DFT results

Al₂SrSi₂O₈ [C2/c]; r2SCAN meta-GGA; E(VB) − E(VB−1) 0.00 eV
SnPt₆Nb [P4/mmm]; r2SCAN meta-GGA; nearest-neighbour bond length d(Nb–Pt) 2.77 Å; Pt–Pt nearest-neighbor distance 2.77 Å; nearest-neighbour bond length d(Pt–Sn) 2.82 Å